Simulation summary

Q: What does rMS-RPBEl give for a 2D slab of trigonal Co1 S1 Te1 [P3m1, No. 156] (2-layer)?
A: The computed energy band gap is 0.0 eV.

Q: What does HSE06 hybrid DFT give for tetragonal perovskite cesium strontium chloride?
A: The computed energy band gap is 6.5 eV.

Task: estimate the HSE06 hybrid DFT result for hexagonal Ca3 S1 Te2 [P6_3/mmc, No. 194].
Answer: computed energy band gap 2.4 eV

Task: estimate the HSE06 hybrid DFT result for the (3 1 1) face of cuprite (cuprous oxide) (d_slab = 7.6 Å).
Answer: computed energy band gap 0.7 eV
In experiments on bulk Cu2O (Pn-3m), the band gap is 2.0 eV (bulk).

Task: estimate the HISS+SOC result for the (11-20) face of trigonal ordered Cd0.25Zn0.75S0.5Te0.5 [P3m1, No. 156] (d_slab = 6.2 Å).
Answer: computed energy band gap 2.9 eV

Task: estimate the MVS result for orthorhombic Ga1 In1 O4 Pb1 [Imma, No. 74].
Answer: computed energy band gap 1.8 eV

Q: What does HISS+SOC give for orthorhombic Co4 Mo1 Rh1 Ru1 Ta1 [Amm2, No. 38]?
A: The computed energy band gap is 0.0 eV.

Q: What does DFT (PBEsol) give for tetragonal Fe1 Ga5 Hf1 [P4/mmm, No. 123]?
A: The computed energy band gap is 0.0 eV.

Task: estimate the MS-B86bl result for orthorhombic Nb1 O8 Ti2 V1 [Imm2, No. 44].
Answer: computed energy band gap 0.0 eV

Task: estimate the HSE06 hybrid DFT result for the (1 0 0) face of orthorhombic F1 H2 K3 [Immm, No. 71] (d_slab = 9.7 Å).
Answer: computed energy band gap 3.5 eV

Task: estimate the HSE06 hybrid DFT result for the (1 0 0) face of orthorhombic Co2 Ga5 Sr1 [Immm, No. 71] (d_slab = 5.9 Å).
Answer: computed energy band gap 0.0 eV

Task: estimate the HLE17 result for orthorhombic Bi1 N4 Sb1 Zn2 [Pmn2_1, No. 31].
Answer: computed energy band gap 1.4 eV

Q: What does vdW-DF2 give for the (0 1 0) face of monoclinic Se5 Y6 Zn1 [C2/m, No. 12] (d_slab = 6.1 Å)?
A: The computed energy band gap is 0.0 eV.

Task: estimate the rMS-RPBEl result for the (10-10) face of trigonal Al1 La2 Pd6 [P-3m1, No. 164] (d_slab = 19.8 Å).
Answer: computed energy band gap 0.0 eV

Task: estimate the r²SCAN+SOC result for tetragonal Bi1 In10 Sn4 [I4/m, No. 87].
Answer: computed energy band gap 0.0 eV

Q: What does PBEsol+SOC give for the (1 1 0) face of cubic Al1 Ni1 Pd1 Rh1 [F-43m, No. 216] (d_slab = 6.3 Å)?
A: The computed energy band gap is 0.0 eV.